First-principles data

[r²SCAN] monoclinic C1 Co2 Ge2 La2 (C2/m): mass per unit volume = 7.12 g/cm3, decomposition energy (negative if stable) = -16 meV atom⁻¹, crystal binding energy relative to isolated atoms = 5.24 eV per atom, Fermi-level density of states = 0.48 per eV per atom